PBEsol predicts that Sr2Mg2AgAu3Zn2 (C2) has a mean distance from Ag to its 5 nearest neighbours of 2.808 Å and a mean distance from Au to its 5 nearest neighbours of 2.780 Å.
r2SCAN gives Ca2Ag3AuGe2S8 (P2) a mean distance from Ag to its 5 nearest neighbours of 2.700 Å and a mean distance from Au to its 5 nearest neighbours of 2.747 Å.